Calculated properties

CsCdPO4 (space group P21)
functional: r2SCAN shifted to the HSE06 gap
refractive index at 589 nm (at 41° from c): 1.65
refractive index at 589 nm (along b): 1.66
refractive index at 589 nm (at 40° from a): 1.66

LaCrGeO₅ (space group Pbam)
functional: r2SCAN+U shifted to the HSE06 gap
refractive index at 589 nm (along a): 1.99
refractive index at 589 nm (along b): 2.05
refractive index at 589 nm (along c): 2.04

BaEuCu₂S₂F₂ (space group P4mm)
functional: r2SCAN shifted to the HSE06 gap
refractive index at 589 nm (across c): 2.42
refractive index at 589 nm (along c): 2.25

Na₃Gd(CO₃)₃ (space group Ama2)
functional: r2SCAN shifted to the HSE06 gap
refractive index at 589 nm (along a): 1.59
refractive index at 589 nm (along b): 1.61
refractive index at 589 nm (along c): 1.55

Cu2ZnB2O6 (space group P21/c)
functional: r2SCAN shifted to the HSE06 gap
refractive index at 589 nm (at 28° from a): 1.69
refractive index at 589 nm (at 34° from c): 1.93
refractive index at 589 nm (along b): 1.97

Pb₂HfTiO₆ (space group I4mm)
functional: r2SCAN shifted to the HSE06 gap
refractive index at 589 nm (across c): 2.48
refractive index at 589 nm (along c): 2.46

Ca₂GaSbO₆ (space group P2₁/c)
functional: r2SCAN shifted to the HSE06 gap
refractive index at 589 nm (at 24° from c): 1.95
refractive index at 589 nm (along b): 1.95
refractive index at 589 nm (at 11° from a): 1.96

KAg₂Zn₂Cl₇ (space group R32)
functional: r2SCAN+rVV10 shifted to the HSE06 gap
refractive index at 589 nm (across c): 1.62
refractive index at 589 nm (along c): 1.56

Li₃Co(CO₃)(PO₄) (space group P2₁/m)
functional: r2SCAN+U shifted to the HSE06 gap
refractive index at 589 nm (along b): 1.60
refractive index at 589 nm (at 28° from a): 1.66
refractive index at 589 nm (at 21° from c): 1.69

InOCl (space group Pmmn)
functional: r2SCAN+rVV10 shifted to the HSE06 gap
refractive index at 589 nm (along a): 1.94
refractive index at 589 nm (along b): 1.83
refractive index at 589 nm (along c): 1.90

PtS (space group P4₂/m)
functional: r2SCAN shifted to the HSE06 gap
refractive index at 589 nm (across c): 4.22
refractive index at 589 nm (along c): 4.64

C12H12ClNO3 (space group P-1)
functional: r2SCAN+rVV10 shifted to the HSE06 gap
refractive index at 589 nm (at 18° from b): 1.53
refractive index at 589 nm (nearly perpendicular to the bc plane): 1.89
refractive index at 589 nm (at 7° from c): 2.17